Relaxed structures from a DFT study of ZrCl4 adsorbed on bare monoclinic WO3(001)

They can include metastable forms and reference structures, such as a clean host or a free molecule. Learned potentials proposed many of the starting structures, and made any amorphous part.

A slab (Cl4O96W32Zr), relaxed in r2SCAN+rVV10 with the first 64 atoms held:
133
Lattice="10.4162 0 0 -0.0416 10.4161 0 0 0 37" pbc="T T F"
O 4.424 1.112 5
O 9.318 1.441 5.007
O 9.612 6.32 5
O 4.089 6.649 5.007
W 4.149 1.048 6.661
W 9.277 1.123 6.662
O 8.126 4.812 6.746
O 2.88 4.854 6.699
W 4.048 6.331 6.662
W 9.336 6.256 6.661
O 2.897 10.02 6.746
O 8.067 10.062 6.699
O 2.665 2.281 6.782
O 5.561 5.127 6.781
O 7.852 7.489 6.782
O 0.332 10.335 6.781
O 7.856 2.3 7.171
O 0.109 2.528 7.24
O 5.28 2.561 7.194
O 0.368 5.108 7.168
O 2.628 7.508 7.171
O 5.297 7.737 7.24
O 0.051 7.769 7.194
O 5.555 10.316 7.168
W 1.564 3.659 7.407
W 6.673 3.763 7.408
W 6.751 8.867 7.407
W 1.444 8.971 7.408
O 9.296 0.739 8.964
O 3.805 1.02 8.976
O 4.067 5.947 8.964
O 8.992 6.228 8.976
O 1.916 3.687 9.095
O 6.723 4.072 9.104
O 7.103 8.895 9.095
O 1.494 9.28 9.104
W 4.215 0.994 10.665
W 9.344 1.102 10.664
O 0.459 2.131 10.727
O 5.624 2.179 10.667
O 8.207 2.538 10.728
O 0.05 4.708 10.725
W 9.402 6.202 10.665
W 4.115 6.31 10.664
O 5.646 7.339 10.727
O 0.395 7.387 10.667
O 2.978 7.746 10.728
O 5.237 9.916 10.725
O 3.039 2.491 11.233
O 5.211 4.751 11.222
O 2.626 5.152 11.223
O 8.226 7.699 11.233
O -0.018 9.959 11.222
O 7.813 10.36 11.223
W 1.601 3.622 11.293
W 6.707 3.693 11.293
O 7.883 5.107 11.284
W 6.788 8.83 11.293
W 1.478 8.902 11.293
O 2.654 10.315 11.284
O 4.554 1.029 12.857
O 9.432 1.367 12.868
O 9.741 6.237 12.857
O 4.203 6.575 12.868
O 6.774 3.269 12.98
O 1.198 3.601 12.989
O 1.544 8.473 12.976
O 6.37 8.815 12.982
W 4.244 6.127 14.549
O 8.245 9.938 14.545
W 9.478 0.911 14.555
W 4.159 1.045 14.55
O 2.696 2.129 14.587
O 3.076 4.712 14.554
O 5.754 5.103 14.61
W 9.346 6.271 14.559
O 7.892 7.364 14.562
O 0.529 10.307 14.618
O 8.329 4.714 14.723
O 3.114 9.897 14.673
O 5.289 2.525 15.019
O 0.084 7.744 15.047
O 7.968 2.095 15.129
O 0.492 5.145 15.121
O 2.74 7.276 15.123
O 5.665 10.361 15.131
O 0.122 2.462 15.18
W 6.849 3.528 15.16
W 1.521 3.644 15.156
O 5.302 7.664 15.17
W 1.647 8.739 15.183
W 6.701 8.855 15.162
O 9.466 0.509 16.726
O 9.115 6.383 16.72
O 3.901 1.106 16.786
O 1.978 3.606 16.847
O 4.257 5.734 16.772
O 7.116 8.804 16.844
O 6.728 3.802 16.878
O 1.682 9.06 16.888
W 9.532 0.798 18.438
O 0.123 4.733 18.404
W 9.366 6.302 18.435
W 4.151 1.056 18.493
O 0.502 2.058 18.479
O 8.321 2.37 18.452
W 4.309 6.011 18.477
O 5.296 9.957 18.634
O 0.498 7.295 18.665
O 5.686 7.253 18.66
O 7.953 5.063 18.756
O 3.159 7.532 18.785
O 5.662 2.091 18.894
W 1.485 3.633 19
O 8.29 7.67 19.007
O 0.174 9.861 18.979
O 7.943 10.276 18.984
O 3.042 2.409 19.085
W 7.009 3.496 19.063
O 5.376 4.676 19.147
O 2.761 5.026 19.07
W 6.721 8.839 19.138
O 2.83 10.234 19.137
W 1.737 8.682 19.212
O 0.911 3.584 20.636
O 7.496 3.405 20.727
O 6.499 8.799 20.81
O 1.648 8.468 20.879
Cl 9.526 1.234 21.199
Cl 9.508 5.886 21.182
Zr 9.469 3.556 22.036
Cl 0.754 3.469 23.633
Cl 7.825 3.701 23.692

A slab (Cl4O96W32Zr), relaxed in r2SCAN+rVV10 with the first 64 atoms held:
133
Lattice="10.4162 0 0 -0.0416 10.4161 0 0 0 37" pbc="T T F"
O 4.424 1.112 5
O 9.318 1.441 5.007
O 9.612 6.32 5
O 4.089 6.649 5.007
W 4.149 1.048 6.661
W 9.277 1.123 6.662
O 8.126 4.812 6.746
O 2.88 4.854 6.699
W 4.048 6.331 6.662
W 9.336 6.256 6.661
O 2.897 10.02 6.746
O 8.067 10.062 6.699
O 2.665 2.281 6.782
O 5.561 5.127 6.781
O 7.852 7.489 6.782
O 0.332 10.335 6.781
O 7.856 2.3 7.171
O 0.109 2.528 7.24
O 5.28 2.561 7.194
O 0.368 5.108 7.168
O 2.628 7.508 7.171
O 5.297 7.737 7.24
O 0.051 7.769 7.194
O 5.555 10.316 7.168
W 1.564 3.659 7.407
W 6.673 3.763 7.408
W 6.751 8.867 7.407
W 1.444 8.971 7.408
O 9.296 0.739 8.964
O 3.805 1.02 8.976
O 4.067 5.947 8.964
O 8.992 6.228 8.976
O 1.916 3.687 9.095
O 6.723 4.072 9.104
O 7.103 8.895 9.095
O 1.494 9.28 9.104
W 4.215 0.994 10.665
W 9.344 1.102 10.664
O 0.459 2.131 10.727
O 5.624 2.179 10.667
O 8.207 2.538 10.728
O 0.05 4.708 10.725
W 9.402 6.202 10.665
W 4.115 6.31 10.664
O 5.646 7.339 10.727
O 0.395 7.387 10.667
O 2.978 7.746 10.728
O 5.237 9.916 10.725
O 3.039 2.491 11.233
O 5.211 4.751 11.222
O 2.626 5.152 11.223
O 8.226 7.699 11.233
O -0.018 9.959 11.222
O 7.813 10.36 11.223
W 1.601 3.622 11.293
W 6.707 3.693 11.293
O 7.883 5.107 11.284
W 6.788 8.83 11.293
W 1.478 8.902 11.293
O 2.654 10.315 11.284
O 4.554 1.029 12.857
O 9.432 1.367 12.868
O 9.741 6.237 12.857
O 4.203 6.575 12.868
O 6.725 3.241 12.981
O 1.201 3.589 12.986
O 1.491 8.44 12.97
O 6.398 8.794 12.987
W 4.14 0.944 14.544
O 3.073 4.715 14.525
W 4.238 6.132 14.548
W 9.482 0.916 14.563
O 2.731 2.115 14.591
O 8.322 4.653 14.566
O 5.743 5.082 14.593
W 9.341 6.166 14.559
O 7.919 7.325 14.645
O 3.091 9.848 14.552
O 8.258 9.928 14.567
O 0.519 10.281 14.589
O 7.966 2.095 15.113
W 6.806 3.498 15.129
O 0.494 5.114 15.121
O 2.728 7.282 15.098
O 5.677 10.335 15.1
O 0.154 2.44 15.178
O 5.295 2.484 15.155
W 1.566 3.614 15.156
O 0.054 7.682 15.154
O 5.317 7.659 15.152
W 1.573 8.699 15.161
W 6.736 8.825 15.174
O 9.492 0.575 16.735
O 3.776 0.817 16.707
O 4.223 5.816 16.71
O 2.064 3.593 16.823
O 6.896 3.974 16.832
O 9.007 6.021 16.799
O 1.657 9.113 16.844
O 7.097 8.807 16.868
O 7.957 2.124 18.332
W 4.075 0.864 18.406
W 9.436 1.019 18.431
O 0.27 2.377 18.422
O 5.29 2.417 18.448
W 4.183 6.189 18.4
O 0.49 5.014 18.511
W 9.33 6.149 18.505
O 0.076 7.602 18.525
O 2.711 7.265 18.58
O 5.31 7.619 18.663
O 5.597 10.297 18.724
W 6.681 3.506 18.875
O 5.68 5.061 18.961
O 7.914 7.262 18.984
O 3.072 9.854 19.047
O 8.251 9.972 19.023
O 0.396 10.23 19.038
O 2.839 2.063 19.064
W 1.623 3.637 19.068
O 3.146 4.765 19.13
W 1.486 8.748 19.126
O 8.371 4.605 19.216
W 6.806 8.833 19.175
O 6.805 3.133 20.594
O 1.199 3.606 20.705
O 1.483 8.423 20.779
O 6.569 8.813 20.842
Cl 9.298 1.694 20.966
Cl 9.909 6.153 21.123
Zr 8.476 4.166 21.49
Cl 6.72 5.567 22.195
Cl 9.319 3.708 23.612
